Simulation summary

When RbNaO (space group P4/nmm) is calculated with BSE on r²SCAN, the linear dichroism of the O K edge is 0.97 Mb and the depth of the O K edge's first peak under the conduction band by the Bethe-Salpeter equation is -0.3 eV.

We ran BSE on r²SCAN on Ba(OH)2 (space group P21/c) and found that its linear dichroism of the O K edge is 1.81 Mb and its depth of the O K edge's first peak under the conduction band by the Bethe-Salpeter equation is 0.4 eV.

We ran BSE on r²SCAN on stillwellite-type PrGeBO5 (space group #144) and found that its linear dichroism of the O K edge is 1.31 Mb and its depth of the O K edge's first peak under the conduction band by the Bethe-Salpeter equation is -0.2 eV.

When K3LiP2O7 (space group #20) is calculated with BSE on r²SCAN, the linear dichroism of the O K edge is 2.16 Mb and the depth of the O K edge's first peak under the conduction band by the Bethe-Salpeter equation is 0.7 eV.

When beta-ZnMoO4 is calculated with BSE on r²SCAN, the linear dichroism of the O K edge is 4.22 Mb and the depth of the O K edge's first peak under the conduction band by the Bethe-Salpeter equation is 1.5 eV.

When Rb2BaO2 (space group #164) is calculated with BSE on r²SCAN, the linear dichroism of the O K edge is 0.69 Mb and the depth of the O K edge's first peak under the conduction band by the Bethe-Salpeter equation is 0.1 eV.

When La4Ti3O12 (space group #148) is calculated with BSE on r²SCAN, the linear dichroism of the O K edge is 0.50 Mb and the depth of the O K edge's first peak under the conduction band by the Bethe-Salpeter equation is 1.0 eV.